Calculated properties

Compound, Symmetry, System, Method, Result
rhombohedral Ag₂Zn₃In₃, R32, keeping the Ag₂Zn₃Al₃ lattice, PET-OMat-S (machine-learned potential), second-order elastic constant C44 55.88 GPa; ν_VRH 0.360; longitudinal sound velocity vl (polycrystalline) 4.619 km s⁻¹; transverse elastic wave velocity in the polycrystal 2.162 km s⁻¹; Debye temperature ΘD from the average sound velocity 285.2 K
trigonal RhNiAl, P3m1, -, MS-B86bl, density of states within about 0.2 eV of the Fermi energy 0.798 states/eV per atom; spin polarisation of the electronic states near the Fermi level 1.48 %; highest spin moment of any atom 0.863 Bohr magnetons
trigonal VSn₄S₁₀, P3̄m1, -, HSE06, magnetic moment per atom 0.07 μ_B/atom
tetragonal KScNb₂O₆, I4̄2m, -, LDA, density of states within about 0.2 eV of the Fermi energy 0.583 states/eV per atom
orthorhombic Sc₈In₂AlGa, Imm2, -, r2SCAN, density of states within about 0.4 eV of the Fermi energy 1.068 states/eV per atom
monoclinic Mg₄S₂I₃Br, Cm, -, rVV10, average volume per atom 26.4 Å3/atom
cubic Pr₃Sn, Pm3̄m, -, PBEsol, heat of formation -0.51 eV per atom
CePd2Al3In5, Cm, "+3% biaxial strain in the (100) plane, other dimensions held", HSE06, density of states within about 0.4 eV of the Fermi energy 0.237 states/eV per atom; spin polarisation of the electronic states near the Fermi level 1.08 %; highest spin moment of any atom 1.025 Bohr magnetons